DFT results

We ran r²SCAN+U on lithium iron titanium oxide (Li₄Fe₃TiO₈) (#12) and found that its theoretical direct gap E_g^dir is 0.52 eV.

We ran r2SCAN on Li2Si2O5 (Aem2) and found that its bulk modulus B is 72 GPa.

We ran r²SCAN+rVV10 on potassium antimonide (KSb₂) (#12) and found that its volume is 35.0 Å3/atom.

We ran PBE on V2Pt (Pnma) (no spin) and found that its heat of formation is -0.27 eV per atom.

We ran r²SCAN+rVV10 on Ta4MoCN4 (Amm2) and found that its heat of formation is -1.17 eV per atom.

We ran r²SCAN+U on cesium iron fluoride (CsFeF₄) (#129) and found that its heat of formation is -2.85 eV per atom.

We ran r²SCAN+rVV10 on rubidium scandium indium selenide (RbScInSe₃) (#12) and found that its crystal density is 3.96 g cm⁻³ and its cohesive energy is 4.06 eV per atom.

When RbGdPt6Be2 (P6/mmm) is calculated with r2SCAN, the heat of formation is -0.68 eV per atom.

When calcium titanium nitride (CaTiN₂) (#59) is calculated with r²SCAN+rVV10, the crystal density is 3.64 g cm⁻³ and the cohesive energy is 5.88 eV per atom.

We ran r2SCAN on ZrNbNi intermetallic (#62) and found that its volume is 17.2 Å3/atom.

We ran r²SCAN+rVV10 on copper cobalt bromide (CuCoBr₄) (#112) (remark: the magnetic order is undecided) and found that its maximum local moment m_max is 2.61 μB, its volume magnetization μ_0M is 0.00 T and its energy change from FM to the most stable non-FM ordering is -3 meV per magnetic atom.

We ran r2SCAN on BBa₂NaO₄ (#15) and found that its magnetic moment per atom is 0.00 μB per atom.

When strontium osmium oxide (SrOs₂O₆) (#38) is calculated with r2SCAN, the heat of formation is -1.63 eV per atom.

When rubidium manganese tin arsenide (Rb₂Mn₃SnAs₄) (#21) is calculated with HSE06, the theoretical direct gap E_g^dir is 0.76 eV.

We ran PBE on EuCrReB6 (Imm2) and found that its maximum local moment m_max is 6.45 μB, its volume magnetization μ_0M is 0.81 T, its Fermi-level spin polarization magnitude is 29 % and its energy change from FM to the most stable non-FM ordering is 2 meV per magnetic atom.

When CoO₆Si₂Sr (#15) is calculated with r²SCAN+U, the maximum local moment m_max is 2.64 μB, the volume magnetization μ_0M is 0.00 T and the energy change from FM to the most stable non-FM ordering is -2 meV per magnetic atom.